DFT results

formula	space group	case	theory	remark	result
η2-AlCu	-	Hg_Al defect (next to 5 Al and 6 Cu), 1 out of 15	PBEsol	-	density of states within about 0.4 eV of the Fermi energy 0.201 states/eV per atom
monoclinic Zr3TaCr8	Cm	Mo_Zr defect (next to 12 Cr, 3 Ta and 1 Zr), 1 out of 9	vdW-DF-cx	-	density of states within about 0.4 eV of the Fermi energy 0.818 states/eV per atom
tetragonal ThRuSi3	I4mm	V_Si (q = 0) defect (5-fold site), supercell of 25 atoms	HSE06	-	density of states within about 0.4 eV of the Fermi energy 0.246 states/eV per atom
cubic PdZn7	Fm-3m	Co_Pd defect, 1 out of 4	MS1	doubtful	density of states within about 0.4 eV of the Fermi energy 0.231 states/eV per atom
cubic BaNbO3	-	Zn_Nb defect, 1 out of 8	PBEsol	doubtful	density of states within about 0.4 eV of the Fermi energy 0.280 states/eV per atom
NiAs-type TiSe	P63/mmc	Pb substituting for Ti, 1 in 18	r²SCAN	-	density of states within about 0.4 eV of the Fermi energy 0.738 states/eV per atom
monoclinic PtPd8As2	C2/m	-	PBEsol	-	density of states within about 0.4 eV of the Fermi energy 0.692 states/eV per atom; VRH shear modulus G 35.93 GPa; Young's modulus E in the Hill approximation 101.2 GPa; isotropic Poisson ratio (VRH) 0.408; speed of sound (longitudinal, polycrystalline) 4.357 km s⁻¹; polycrystalline transverse sound velocity 1.720 km s⁻¹
LaAuSi	P63mc	-	LDA	-	density of states within about 0.4 eV of the Fermi energy 0.565 states/eV per atom